DFT results

Formula & Symmetry & Method & Remark & Heat of formation [eV per atom] \\
\hline
MoIrGe & F-43m, no. 216 & PBEsol & - & -0.11 \\
HfSnS2Se2 & Imm2 & AM05 & doubtful: it includes the strain energy of another functional's geometry & -0.83 \\
TiCu5 & Cmmm, no. 65 & r²SCAN+SOC & - & 0.01 \\
Pt2Ga2Al & P-3m1, no. 164 & HSE06 & doubtful: it includes the strain energy of another functional's geometry & -0.90 \\
MoSnS2Se2 & Pm, no. 6 & r²SCAN+rVV10 & - & -0.49 \\
RbScZnBr6 & P312, no. 149 & SevenNet-l3i5+D3(BJ) (machine-learned potential) & - & -1.66 \\
Ba4Mg2Sb3As & Cm & WC & - & -1.07 \\
Zr2Cd & P6_3/mmc, no. 194 & r2SCAN & - & -0.03 \\
tungsten diarsenide & P6_422, no. 181 & LDA & - & 0.30 \\
CaMg2Ag2 & I4/mmm & PET-MAD-S 1.6 (machine-learned potential) & - & -0.21 \\
Cd3ZnO4 & I4/mmm, no. 139 & vdW-DF & - & -1.26 \\
silver orthotellurate & R-3, no. 148 & HSE06 & doubtful: it relaxed to a cell whose proportions differ from the given one's by over 8% & -0.35 \\
Mo3B4 & Immm, no. 71 & HSE06 & - & -0.45 \\
Ga2GeS & I-42d & BEEF-vdW & - & -0.34 \\
BaRu2C2 & I4/mmm, no. 139 & MS1 & - & 0.20 \\
AgZn2InS4 & I-42m, no. 121 & WC & - & -0.62 \\
PdCu5 & P-62m & SevenNet-0 (machine-learned potential) & - & -0.07 \\
Cd2Zn3O5 & Cm, no. 8 & PBEsol & - & -1.27 \\
Pb3Hg2SeTe4 & R-3m, no. 166 & LDA & - & -0.26 \\
Na3HgF6 & R3, no. 146 & PBEsol & - & -2.08 \\
Hf2MoC3 & P-3m1, no. 164 & WC & doubtful: it includes the strain energy of another functional's geometry & -0.75 \\
BaSr5SO3Te2 & Cm, no. 8 & PBEsol & - & -2.20 \\
Rb3LuCl6 & R-3, no. 148 & PET-OMat-S+D3(BJ) (machine-learned potential) & - & -2.41 \\
NaCdP & F-43m, no. 216 & RPA@r²SCAN & - & -0.39 \\